monoclinic HfO2 in P21/c, Si on Hf's site next to Zr on Hf's site, charge +1, spin 1/2, about C1 symmetry, nucleus: Hf with 7 O at 2.05 to 2.23 Å, 2.18 Å from the atom with the most spin by HSE06 (remark: the isotropic part lacks core polarization) → Hf-177 isotropic HFCC -8.71 MHz, axial part (A∥ − A_iso)/2 of the ¹⁷⁷Hf hyperfine tensor 0.27 MHz